{"formula": "ZnTe", "case": "V_Zn–Al_Zn pair", "xc": "r2SCAN", "lowest energy found relative to the nearest pair (charge -1, 6.11 Å apart) [eV]": 0.19}
{"formula": "hafnon (HfSiO4)", "case": "N_O–N_O pair", "xc": "r2SCAN", "lowest energy found relative to the nearest pair (charge -2, 4.91 Å apart) [eV]": -0.13}